Calculated properties

compound	symmetry	theory	mean density of states in a window of roughly ±0.2 eV centred on E<sub>F</sub> [states/eV per atom]	spin polarization around the Fermi energy [%]	isotropic shear modulus μ (Hill approximation) [GPa]	VRH-averaged elastic modulus E [GPa]	maximum atom-resolved spin moment [μ_B]	Poisson's ratio ν<sub>H</sub> in the Hill approximation
Li3CoC4	Immm	DFT (PBEsol)	0.254	-37.36	49.09	120.0	0.202	0.222